DFT results

Calculations on InGa<sub>2</sub>P<sub>3</sub>(100) (C2, monoclinic) (11.8 Å thick film) with HSE yield a ⟨d<sub>NN</sub>⟩ of 2.379 angstrom, a slab thickness between the outermost nuclei of 10.27 angstrom and a minimum nearest-neighbour distance of 2.310 angstrom.
Calculations on PtCu<sub>2</sub>Al<sub>2</sub>(11-20) (P3m1, trigonal) (4.1 Å thick film) with r²SCAN yield a ⟨d<sub>NN</sub>⟩ of 2.462 angstrom, a slab thickness between the outermost nuclei of 2.385 angstrom and a minimum nearest-neighbour distance of 2.445 angstrom.